{"formula": "4H-silicon carbide", "case": "beryllium substituting for silicon (Be_Si), 4H polytype, charge -1, spin 1/2, on the hexagonal site of Si, about Cs symmetry, nucleus: C with 1 Be at 1.83 Å and 3 Si at 1.85 to 1.86 Å, 3.21 Å from the atom with the most spin, mean of 2 alike", "xc": "PBEsol on HSE06 geometries", "isotropic ¹³C hyperfine coupling a [MHz]": 6.97, "axial ¹³C hyperfine coupling b (A∥ = a + 2b) [MHz]": 5.40, "net spin on the atom (in its Voronoi cell) [electrons]": 0.050}
{"formula": "C (carbon)", "sg": "Fd-3m, #227", "case": "complex of substitutional germanium and substitutional boron (Ge_C–B_C), charge 0, spin 1/2, about C3v symmetry, nucleus: C with 4 C at 1.53 to 1.55 Å, 2.29 Å from the atom with the most spin, mean of 3 alike", "xc": "hybrid DFT (HSE06)", "isotropic ¹³C hyperfine coupling a [MHz]": 25.2, "axial ¹³C hyperfine coupling b (A∥ = a + 2b) [MHz]": 5.75, "net spin on the atom (in its Voronoi cell) [electrons]": 0.042, "net s spin on the atom (in its PAW sphere) [electrons]": 0.004, "net p spin on the atom (in its PAW sphere) [electrons]": 0.027}